{"formula": "elementary step SiCl3N(CH3)2* + * → SiCl2N(CH3)2* + Cl* on NbSi2(10-12) with Si termination", "xc": "r²SCAN+rVV10//rev-vdW-DF2", "remark": "not checked against measurements", "reaction energy with each species adsorbed separately [eV]": -1.59}
{"formula": "the reaction Me-amd* + O* → CH3NC(CH2)NCH3* + OH* on Ru(10-11)", "case": "Me-amd: N,N'-dimethylacetamidinate", "xc": "rev-vdW-DF2", "remark": "not checked against measurements", "reaction energy with each species adsorbed separately [eV]": 0.41}
{"formula": "a-Si3N4 with 4.3 NH2/nm² and 4.3 NH/nm²", "case": "reaction N-H* + Mo(NtBu)2(NMe2)2 → N-Mo(NtBu)2(NMe2)* + HNMe2 (Mo(NtBu)2(NMe2)2 = bis(tert-butylimido)bis(dimethylamido)molybdenum) at a full inhibitor layer of acetic acid (bound by AcOH + NH2* → C2H3O2* + NH3; 4.3 per nm²), 1.16 nm² supercell", "xc": "rev-vdW-DF2//r²SCAN+rVV10", "remark": "not checked against measurements; its edge-sharing tetrahedra may be unusually reactive; one patch of a glass that a learned potential made; the slab has a lower form", "ΔE, separated reactants → adsorbed products [eV]": 1.35, "reaction energy from the separated reactants to the separated products [eV]": 0.56}
{"formula": "CH2N(ads) → HCN(ads) + H(ads) on Al-terminated γ-TiAl(110)", "xc": "optB88-vdW//rev-vdW-DF2", "remark": "not checked against measurements", "reaction energy with each species adsorbed separately [eV]": -0.16}